{"compound": "4H-SiC", "space_group": "P63mc", "system": "Mg on Si's site next to interstitial C, 4H polytype, charge +1, spin 1/2, on the quasi-cubic site of Si, about Cs symmetry, nucleus: C with 1 C at 1.52 Å and 3 Si at 1.91 to 1.95 Å, 1.52 Å from the atom with the most spin", "method": "DD-PBE0 on HSE06 geometries", "¹³C isotropic hyperfine parameter a_iso [MHz]": -2.03, "¹³C anisotropic hyperfine parameter b (A∥ = a + 2b) [MHz]": 7.29, "spin-up minus spin-down electron count in the atom's Voronoi cell [electrons]": 0.068}